{"formula": "orthorhombic intermetallic HfTaNb₃", "sg": "No. 63", "xc": "r²SCAN", "mean Bader basin volume (Hf) [Å³]": 17.4, "mean Bader basin volume (Ta) [Å³]": 19.1, "mean Bader basin volume (Nb) [Å³]": 19.2}
{"formula": "triclinic C₁₇H₁₅BrN₂O₃", "sg": "No. 2", "xc": "r2SCAN+rVV10", "mean Bader basin volume (C) [Å³]": 9.6, "mean Bader basin volume (H) [Å³]": 6.2, "mean Bader basin volume (O) [Å³]": 15.7, "mean Bader basin volume (N) [Å³]": 12.1, "mean Bader basin volume (Br) [Å³]": 38.5}
{"formula": "NaInGa2I4", "sg": "P2/m", "xc": "r2SCAN+rVV10", "mean Bader basin volume (Na) [Å³]": 10.7, "mean Bader basin volume (In) [Å³]": 30.3, "mean Bader basin volume (Ga) [Å³]": 24.8, "mean Bader basin volume (I) [Å³]": 49.0}
{"formula": "NaBaLaCl6", "sg": "P-31c", "xc": "r2SCAN+rVV10", "mean Bader basin volume (Na) [Å³]": 9.0, "mean Bader basin volume (Ba) [Å³]": 28.3, "mean Bader basin volume (La) [Å³]": 20.8, "mean Bader basin volume (Cl) [Å³]": 37.4}
{"formula": "Cu9O2(SeO3)4Cl6", "sg": "P1", "xc": "r2SCAN+U", "mean Bader basin volume (Cu) [Å³]": 11.0, "mean Bader basin volume (Se) [Å³]": 16.5, "mean Bader basin volume (Cl) [Å³]": 30.2, "mean Bader basin volume (O) [Å³]": 13.2}
{"formula": "orthorhombic intermetallic Ta₄W₃Pt", "sg": "No. 47", "xc": "r²SCAN", "mean Bader basin volume (Ta) [Å³]": 14.3, "mean Bader basin volume (W) [Å³]": 18.7, "mean Bader basin volume (Pt) [Å³]": 20.9}
{"formula": "monoclinic thallium silver cerium chloride (Tl₂AgCeCl₆)", "sg": "No. 14", "xc": "r2SCAN+U", "mean Bader basin volume (Tl) [Å³]": 32.3, "mean Bader basin volume (Ag) [Å³]": 19.6, "mean Bader basin volume (Ce) [Å³]": 19.9, "mean Bader basin volume (Cl) [Å³]": 32.2}
{"formula": "Sr2RhZn3Ge4", "sg": "P-4m2", "xc": "r²SCAN", "mean Bader basin volume (Sr) [Å³]": 18.6, "mean Bader basin volume (Rh) [Å³]": 21.8, "mean Bader basin volume (Zn) [Å³]": 16.6, "mean Bader basin volume (Ge) [Å³]": 22.5}
{"formula": "orthorhombic rubidium niobium arsenide (Rb₇NbAs₄)", "sg": "No. 31", "xc": "r2SCAN+rVV10", "mean Bader basin volume (Rb) [Å³]": 30.6, "mean Bader basin volume (Nb) [Å³]": 18.1, "mean Bader basin volume (As) [Å³]": 48.2}
{"formula": "Sr2AgIn3Al4", "sg": "P-4m2", "xc": "r²SCAN", "mean Bader basin volume (Sr) [Å³]": 20.5, "mean Bader basin volume (Ag) [Å³]": 27.5, "mean Bader basin volume (In) [Å³]": 33.2, "mean Bader basin volume (Al) [Å³]": 18.6}
{"formula": "Sc3PtZn", "sg": "Cmcm", "xc": "r²SCAN", "mean Bader basin volume (Sc) [Å³]": 13.6, "mean Bader basin volume (Pt) [Å³]": 31.6, "mean Bader basin volume (Zn) [Å³]": 22.3}
{"formula": "Sr8MgMn6O20", "sg": "P1", "xc": "r2SCAN+U", "mean Bader basin volume (Sr) [Å³]": 16.4, "mean Bader basin volume (Mg) [Å³]": 5.1, "mean Bader basin volume (Mn) [Å³]": 7.2, "mean Bader basin volume (O) [Å³]": 13.8}
{"formula": "Ag3AlSe3", "sg": "P21/c", "xc": "r2SCAN+rVV10", "mean Bader basin volume (Ag) [Å³]": 20.4, "mean Bader basin volume (Al) [Å³]": 6.3, "mean Bader basin volume (Se) [Å³]": 31.2}
{"formula": "monoclinic strontium iridium antimonide (SrIrSb)", "sg": "No. 12", "xc": "r2SCAN+rVV10", "mean Bader basin volume (Sr) [Å³]": 19.7, "mean Bader basin volume (Ir) [Å³]": 27.1, "mean Bader basin volume (Sb) [Å³]": 31.3}
{"formula": "cubic intermetallic Zr₆SnBi", "sg": "No. 200", "xc": "r²SCAN", "mean Bader basin volume (Zr) [Å³]": 19.9, "mean Bader basin volume (Sn) [Å³]": 30.6, "mean Bader basin volume (Bi) [Å³]": 31.5}
{"formula": "hexagonal calcium copper phosphide (CaCuP)", "sg": "No. 187", "xc": "r²SCAN", "mean Bader basin volume (Ca) [Å³]": 13.4, "mean Bader basin volume (Cu) [Å³]": 16.9, "mean Bader basin volume (P) [Å³]": 25.2}
{"formula": "orthorhombic ordered KBr₀.₂₅Cl₀.₇₅", "sg": "No. 65", "xc": "r2SCAN+rVV10", "mean Bader basin volume (K) [Å³]": 21.5, "mean Bader basin volume (Br) [Å³]": 45.6, "mean Bader basin volume (Cl) [Å³]": 40.0}
{"formula": "monoclinic intermetallic Y₂RhGa", "sg": "No. 11", "xc": "r²SCAN", "mean Bader basin volume (Y) [Å³]": 16.9, "mean Bader basin volume (Rh) [Å³]": 29.8, "mean Bader basin volume (Ga) [Å³]": 26.4}
{"formula": "orthorhombic intermetallic TiRhGa₂", "sg": "No. 63", "xc": "r²SCAN", "mean Bader basin volume (Ti) [Å³]": 11.3, "mean Bader basin volume (Rh) [Å³]": 19.8, "mean Bader basin volume (Ga) [Å³]": 15.1}
{"formula": "orthorhombic lead actinium silver sulfide (Pb₂AcAgS₄)", "sg": "No. 63", "xc": "r2SCAN+rVV10", "mean Bader basin volume (Ag) [Å³]": 19.7, "mean Bader basin volume (Pb) [Å³]": 23.8, "mean Bader basin volume (Ac) [Å³]": 25.1, "mean Bader basin volume (S) [Å³]": 28.1}
{"formula": "tetragonal radium niobium vanadium oxide (Ra₂NbVO₆)", "sg": "No. 139", "xc": "r2SCAN+U", "mean Bader basin volume (Ra) [Å³]": 23.1, "mean Bader basin volume (Nb) [Å³]": 9.0, "mean Bader basin volume (V) [Å³]": 8.3, "mean Bader basin volume (O) [Å³]": 12.5}
{"formula": "orthorhombic gallium tin telluride (Ga₄SnTe₇)", "sg": "No. 31", "xc": "r2SCAN+rVV10", "mean Bader basin volume (Ga) [Å³]": 17.8, "mean Bader basin volume (Sn) [Å³]": 36.0, "mean Bader basin volume (Te) [Å³]": 41.4}
{"formula": "triclinic AuTeBr₈", "sg": "No. 2", "xc": "r2SCAN+rVV10", "mean Bader basin volume (Au) [Å³]": 22.1, "mean Bader basin volume (Te) [Å³]": 21.0, "mean Bader basin volume (Br) [Å³]": 35.1}
{"formula": "tetragonal intermetallic FeRh₃Pt₁₂", "sg": "No. 123", "xc": "r²SCAN", "mean Bader basin volume (Fe) [Å³]": 9.4, "mean Bader basin volume (Rh) [Å³]": 13.5, "mean Bader basin volume (Pt) [Å³]": 15.7}